BEEF-vdW run on orthorhombic Cd2LaNi (Cmcm, No. 63) finished: E_form = -0.36 eV per atom
MACE-MPA-0+D3(BJ) (machine-learned potential) run on trigonal SrRuTeO6 (P312, No. 149) finished: E_form = -1.76 eV per atom
PET-MAD-S 1.6+D3(BJ) (machine-learned potential) run on tetragonal AgLi2PSe4 (I-42m, No. 121) finished: E_form = -0.66 eV per atom
SevenNet-0 (machine-learned potential) run on monoclinic SrCu2F6 (C2/m, No. 12) finished: E_form = -2.27 eV per atom
r2SCAN+D3(BJ)+SOC run on NaZnP (P-6m2) finished: E_form = -0.51 eV per atom
vdW-DF2 run on monoclinic HfTa2Te6 (C2/m, No. 12) (remark: doubtful: it includes the strain energy of another functional's geometry) finished: E_form = -0.31 eV per atom
PET-MAD-S 1.6 (machine-learned potential) run on orthorhombic Cd2ZnS2Se (Imm2, No. 44) finished: E_form = -0.86 eV per atom
PBEsol run on monoclinic Ba5Mg (C2/m, No. 12) finished: E_form = 0.00 eV per atom
PBEsol run on rhombohedral TlAg2BiCl6 (R-3, No. 148) finished: E_form = -0.79 eV per atom
SevenNet-l3i5+D3(BJ) (machine-learned potential) run on CI3F3Si (C2/m) finished: E_form = -1.14 eV per atom
WC run on Ti2PtAl3 (R-3m) (remark: doubtful: it includes the strain energy of another functional's geometry) finished: E_form = -0.66 eV per atom
PBEsol run on cubic AuSbAs (P2_13, No. 198) finished: E_form = -0.05 eV per atom
PET-OMat-S (machine-learned potential) run on trigonal NbHfSTe3 (P3m1, No. 156) (remark: doubtful: it includes the strain energy of another functional's geometry) finished: E_form = -0.71 eV per atom
HSE06 run on triclinic BeZnSiGeAs4 (P1, No. 1) finished: E_form = -0.27 eV per atom
PET-MAD-S 1.6 (machine-learned potential) run on Ag4Ga4SeSTe6 (Pm) finished: E_form = -0.19 eV per atom
r²SCAN run on CdPb4Te2Se3 (Cm) finished: E_form = -0.57 eV per atom